According to r2SCAN, fluorine at the oxygen position paired with barium at the hafnium position (F_O–Ba_Hf) in baddeleyite-type hafnia (most favourable atomic arrangement for each defect charge) (remark: not checked against measurements) has a lowest principal value of the elastic dipole (positive if it expands the crystal) (charge -1, Fermi level at the valence band top) of 14.8 eV, a middle principal value of the elastic dipole (positive if it expands the crystal) (charge -1, Fermi level at the valence band top) of 24.2 eV and a highest principal value of the elastic dipole (positive if it expands the crystal) (charge -1, Fermi level at the valence band top) of 35.2 eV.

According to r2SCAN, titanium at the zirconium position paired with silicon at the zirconium position (Ti_Zr–Si_Zr) in monoclinic zirconium dioxide (P2_1/c) (most favourable atomic arrangement for each defect charge) (remark: the supercell may bias an open shell's anisotropy; not checked against measurements) has a lowest principal value of the elastic dipole (positive if it expands the crystal) (charge -1, Fermi level at the valence band top) of -10.1 eV, a middle principal value of the elastic dipole (positive if it expands the crystal) (charge -1, Fermi level at the valence band top) of -1.2 eV and a highest principal value of the elastic dipole (positive if it expands the crystal) (charge -1, Fermi level at the valence band top) of 5.6 eV.

According to r2SCAN, yttrium at the hafnium position paired with nitrogen at the oxygen position (Y_Hf–N_O) in hafnon (hafnium silicate) (most favourable atomic arrangement for each defect charge) (remark: the pair may not be bound; not checked against measurements) has a lowest principal value of the elastic dipole (positive if it expands the crystal) (charge -2, Fermi level at the valence band top) of 17.8 eV, a middle principal value of the elastic dipole (positive if it expands the crystal) (charge -2, Fermi level at the valence band top) of 18.1 eV and a highest principal value of the elastic dipole (positive if it expands the crystal) (charge -2, Fermi level at the valence band top) of 23.2 eV.

According to r2SCAN, rhenium at the aluminum position (Re_Al) in α-aluminum oxide (most favourable atomic arrangement for each defect charge) (remark: the supercell may bias an open shell's anisotropy; not checked against measurements) has a lowest principal value of the elastic dipole (positive if it expands the crystal) (charge -1, Fermi level at the valence band top) of 9.1 eV, a middle principal value of the elastic dipole (positive if it expands the crystal) (charge -1, Fermi level at the valence band top) of 19.8 eV and a highest principal value of the elastic dipole (positive if it expands the crystal) (charge -1, Fermi level at the valence band top) of 20.7 eV.

At the r2SCAN level, gold at the silicon position (Au_Si) in zinc blende silicon carbide (most favourable atomic arrangement for each defect charge) (remark: the spin is unsure; not checked against measurements) shows a lowest principal value of the elastic dipole (positive if it expands the crystal) (charge -1, Fermi level at the valence band top) of 10.2 eV, a middle principal value of the elastic dipole (positive if it expands the crystal) (charge -1, Fermi level at the valence band top) of 10.9 eV and a highest principal value of the elastic dipole (positive if it expands the crystal) (charge -1, Fermi level at the valence band top) of 18.4 eV.

At the DD-r2SCAN level, phosphorus at the nitrogen position paired with calcium at the gallium position (P_N–Ca_Ga) in wurtzite gallium nitride (P6_3mc) (most favourable atomic arrangement for each defect charge) (remark: not checked against measurements) shows a lowest principal value of the elastic dipole (positive if it expands the crystal) (charge +1, Fermi level at the valence band top) of 20.6 eV, a middle principal value of the elastic dipole (positive if it expands the crystal) (charge +1, Fermi level at the valence band top) of 32.2 eV and a highest principal value of the elastic dipole (positive if it expands the crystal) (charge +1, Fermi level at the valence band top) of 40.2 eV.

According to HSE06, interstitial Ta in zinc-blende GaAs (F-43m) (in its lowest form at each charge) has a lowest principal value of the elastic dipole (positive if it expands the crystal) (charge +1, Fermi level at the valence band top) of 4.4 eV, a middle principal value of the elastic dipole (positive if it expands the crystal) (charge +1, Fermi level at the valence band top) of 7.1 eV and a highest principal value of the elastic dipole (positive if it expands the crystal) (charge +1, Fermi level at the valence band top) of 7.1 eV.

According to DD-r2SCAN, a nitrogen vacancy defect paired with silicon at the boron position (Vac_N–Si_B) in c-boron nitride (most favourable atomic arrangement for each defect charge) (remark: not checked against measurements) has a lowest principal value of the elastic dipole (positive if it expands the crystal) (charge +2, Fermi level at the valence band top) of 3.0 eV, a middle principal value of the elastic dipole (positive if it expands the crystal) (charge +2, Fermi level at the valence band top) of 17.7 eV and a highest principal value of the elastic dipole (positive if it expands the crystal) (charge +2, Fermi level at the valence band top) of 17.7 eV.

According to DD-r2SCAN, yttrium at the lanthanum position paired with germanium at the lanthanum position (Y_La–Ge_La) in hexagonal lanthana (most favourable atomic arrangement for each defect charge) (remark: not checked against measurements) has a lowest principal value of the elastic dipole (positive if it expands the crystal) (charge +1, Fermi level at the valence band top) of -17.7 eV, a middle principal value of the elastic dipole (positive if it expands the crystal) (charge +1, Fermi level at the valence band top) of -15.2 eV and a highest principal value of the elastic dipole (positive if it expands the crystal) (charge +1, Fermi level at the valence band top) of 2.3 eV.

According to DD-r2SCAN, an oxygen vacancy defect paired with silicon at the germanium position (Vac_O–Si_Ge) in rutile germania (most favourable atomic arrangement for each defect charge) (remark: not checked against measurements) has a lowest principal value of the elastic dipole (positive if it expands the crystal) (charge +2, Fermi level at the valence band top) of -11.4 eV, a middle principal value of the elastic dipole (positive if it expands the crystal) (charge +2, Fermi level at the valence band top) of -2.8 eV and a highest principal value of the elastic dipole (positive if it expands the crystal) (charge +2, Fermi level at the valence band top) of 9.8 eV.